Simulation summary

formula  space group  system  method  remark  result
SnHf₃Se₈  P3̄m1, #164  nanosheet, thickness of 2 layers  PBE+D3(BJ)  -  vacuum work function 5.72 eV
HfNF  F-43m  (110) surface, 5.4 Å film  PBEsol  -  average nearest-neighbour interatomic distance 2.155 Å; film thickness measured between the outermost atomic centers 4.858 Å; smallest interatomic separation 2.093 Å
Nb₈C₃N₃  C222, #21  -  PW91  doubtful: it includes the strain energy of another functional's geometry  energy of mixing ΔE_mix (reference states: Nb₄N₃ and Nb₄C₃, both in space group I4/mmm) 8.469 meV per atom
TiVO4  I-4m2  (100) surface, 5.7 Å film  r2SCAN  doubtful  ionisation energy 5.05 eV
Ti₂HfBa₃O₉  P3̄m1, #164  -  SevenNet-l3i5 (machine-learned potential)  -  formation energy per atom -3.18 eV per atom
Al₂InN₃  Cm, #8  -  PBEsol+D3(BJ)  -  formation energy per atom -1.15 eV per atom
CoNiAl2  P21  -  MEAM (force field)  without LO-TO splitting  highest Γ-point phonon frequency 448 cm^-1
AgZr₂  -  slab model of the (001) surface, around 12 angstroms thick, outermost zirconium swapped out for titanium  PBEsol  -  calculated band gap 0.00 eV
wurtzite AlP (112̄0) surface  -  9.7-Å-thick slab  LDA  -  E_vac − E_CBM 4.17 eV
Al3As2P  Cc  -  WC  -  direction-averaged hole mass m_h (harmonic mean) 0.267 m_e
CdI2-type PtO₂  -  nanosheet, thickness of 2 layers  r²SCAN+D3(BJ)  -  average nearest-neighbour interatomic distance 2.034 Å; separation of the outermost nuclei along the surface normal 6.027 Å; average interlayer spacing 4.142 Å
SnGe3O8  P2/m  -  rigid-ion Morse (force field)  -  largest normal-mode wavenumber at the simulation cell's Brillouin-zone center 945.5 cm^-1
TiGeSi (1 0 0) surface  Fdd2, #43  6.2-Å-thick slab  PBE  -  D(E) averaged from about 0.2 eV below to about 0.2 eV above E_F 0.764 states/eV per atom
Pd4TeSe3S4  P1  -  PBEsol  -  energy of mixing ΔE_mix (reference states: PdSeS and PdTeS, both in space group Pca21) 5.350 meV per atom
HfZrO4  Pc  (010) surface, 5.2 Å film  HSE06@PBE  -  ionisation energy 8.51 eV
P₂TaNbO₈  Immm, #71  -  PBEsol  doubtful: the cell and its end members may not have kept one structure  energy of mixing ΔE_mix (reference states: PTaO₄ and PNbO₄, both in space group Cmmm) -3.843 meV per atom